Crystal  Space group  Method  Magnetization M [μB/atom]
Rb4HgS3  Cc, #9  r²SCAN  0.00